- Ti4ZnInC2 in #187: PET-OMAD-S (machine-learned potential) lowest optical phonon at the zone centre (negative if imaginary) 70.85 cm⁻¹
- Ag2CdSiSeTe3 in #8, under biaxial strain of -1.2% in the (100) plane: hybrid DFT (HSE06) lowest optical phonon at the zone centre (negative if imaginary) 30.19 cm⁻¹